DFT-r2SCAN gives ordered Zr$_{0.5}$Ti$_{0.5}$Rh [Cmcm, #63] a states at the Fermi level per eV per atom of its element (Zr 4d) of 0.41, a states at the Fermi level per eV per atom of its element (Ti 3d) of 0.61 and a states at the Fermi level per eV per atom of its element (Rh 4d) of 0.28.
DFT-r2SCAN predicts that Zr3SiO [Cmcm] has a plasma frequency of 3.01 eV, a rms Fermi velocity of 4.23 ×10⁵ m/s, a resistivity times mean free path of 25.6 ×10⁻¹⁶ Ω m², a lowest plasma frequency of 1.93 eV, a highest plasma frequency of 3.68 eV and a resistivity times mean free path along best axis of 19.6 ×10⁻¹⁶ Ω m².
r²SCAN+rVV10 gives ordered GaTeBr$_{0.5}$Cl$_{0.5}$ [Cm, #8] a band centre from the valence band top (filled shells, Te 5p) of -1.92 eV, an electrons per atom (filled shells, Br 4p) of 5.3, a band centre from the valence band top (filled shells, Br 4p) of -2.08 eV, an electrons per atom (filled shells, Cl 3p) of 5.4 and a band centre from the valence band top (filled shells, Cl 3p) of -2.64 eV.
DFT-r2SCAN gives Al$_2$Ni$_2$Zn [P4/mbm, #127] a plasma frequency of 4.89 eV, a rms Fermi velocity of 7.34 ×10⁵ m/s, a resistivity times mean free path of 15.8 ×10⁻¹⁶ Ω m², a lowest plasma frequency of 4.83 eV, a highest plasma frequency of 5.02 eV and a resistivity times mean free path along best axis of 13.3 ×10⁻¹⁶ Ω m².
DFT-r2SCAN gives AsLiNPa [P4/nmm, #129] a shear modulus of 68.3 GPa, a Young's modulus of 165 GPa, a Poisson ratio of 0.21, a density of 8.18 g/cm³, a hydrostatic bulk modulus of 90.2 GPa and a universal anisotropy index of 0.57.
DFT-r2SCAN gives Li$_6$MnSe$_4$ [P6$_3$mc, #186] an energy above hull of 59 meV/atom, a cohesive energy of 3.35 eV/atom and a density of 3.25 g/cm³.
r²SCAN+rVV10 predicts that vacancy-ordered double perovskite Cl$_6$Tl$_2$Zr has a field gradient Vzz (Tl) of 0.00 ×10²¹ V/m², a field gradient Vzz (Zr) of 0.00 ×10²¹ V/m², a field gradient Vzz (Cl) of 2.69 ×10²¹ V/m², a field gradient's asymmetry (Cl) of 0.00, a quadrupole coupling size (Cl) of 5.32 MHz and a highest NQR line (Cl) of 2.66 MHz.
r²SCAN+rVV10 gives InTe$_8$Zr$_4$ [R$\bar{3}$m, #166] a band centre from the Fermi level (filled shells, Te 5s) of -11.49 eV, an electrons per atom (filled shells, Te 5p) of 4.4 and a band centre from the Fermi level (filled shells, Te 5p) of -3.06 eV.
DFT-r2SCAN predicts that Ag$_2$F$_8$Rh [C2/m, #12] has a distance to the next valence band of its spin of 0.16 eV.
DFT-r2SCAN predicts that Ag$_2$NiPd$_4$ [Cmmm, #65] has a states at the Fermi level of 0.55 per eV per atom.
DFT-r2SCAN predicts that CaHf$_2$Pt$_2$ [I4/mmm, #139] has a mean Bader charge (Ca) of 1.41 e, a mean Bader charge (Hf) of 1.53 e and a mean Bader charge (Pt) of -2.23 e.
r²SCAN+rVV10 gives Ba$_2$Cu$_2$SSe$_2$ [C2/m, #12] a hole mass (along b) of 0.48 m_e, a hole mass (at 12° from c) of 1.7 m_e and a hole mass (at 12° from the normal to the bc plane) of 9.6 m_e.